Calculations on Ge3SiO8 in C2/m with DFT (PBE) yield a ρ_calc of 5.540 g/cm³, an average nearest-neighbour interatomic distance of 1.847 Å, an a of 8.837 Å, a unit-cell edge length b of 5.722 Å, a c-axis length of 4.434 Å and a lattice angle β of the conventional cell of 90.15 degrees.